DFT results

formula	system	functional	remark	excess normal force per unit width per face along the 6.46 Å cell edge (positive in tension) [N/m]	excess stress per surface transverse to the 6.46 Å cell edge (positive values tensile) [N/m]	magnitude of the excess shear stress per face along the 6.46 Å cell edge [N/m]
freestanding (0001)-oriented film of wurtzite ZnO (P63mc, 6 cation layers thick)	adsorption of NH₂⁻ at the positive polar face and H⁺ at the opposite face, each at an areal density of 3 per 36 Å², 2×2 cell	r2SCAN+rVV10	not checked against measurements; the relaxation didn't fully converge; includes the effect of the field from its faces' net charge	2.21	2.21	0.00